Simulation summary

Formula	Space group	System	measured	Functional	Remark	Result
tetragonal manganese selenide	P4/nmm, tetragonal	-	MnSe (NaCl type, Fm-3m): band gap 2.5 eV	DFT-HSE06	-	theoretical largest Eg near the Fermi energy 2.680 eV; theoretical energy gap between occupied and unoccupied states 2.680 eV; highest spin magnetic moment among all atomic sites 4.379 Bohr magnetons
chalcopyrite silver aluminum telluride	-	Fe dopant on an Al site (Fe(Al)), 1/8 substitution	undoped AgAlTe2 (chalcopyrite, I-42d): band gap 2.2 eV	DFT-HSE06	doubtful	theoretical largest Eg near the Fermi energy 1.113 eV